The band of the Si-O stretch of OH bonded to Si (mixed with the motion of the slab's own bonds; one mode per cell) on OH-functionalized Si(111) surface with one group bonded to each top-layer Si (simulation cell of 1.2 nm²) was studied in DFT-PBEsol (remark: not checked against measurements; an idealized termination; rough, from few k-points), where its infrared intensity (per cell, summed over both in-plane directions) equals 63 km/mol.

The band of the bend of OH bonded to Si (mixed with the motion of the slab's own bonds; Si-O stretch of OH bonded to Si; 2 modes per cell) at the reacting site before the step O-H* + Hf(MeCp)2Me(OMe) → O-Hf(MeCp)2(OMe)* + CH4 on α-cristobalite SiO2(101) with a single-silanol density of 4.9 nm⁻² (simulation cell of 1.6 nm²) was studied in DFT-PBEsol (remark: not checked against measurements; rough, from few k-points), where its infrared intensity (per cell, summed over both in-plane directions) equals 110 km/mol.